DFT results

| crystal | space group | theory | density of states within about 0.4 eV of the Fermi energy [states/eV per atom] |
|---|---|---|---|
| Pb2Li2KCl8 | P-1 | r²SCAN | 0.203 |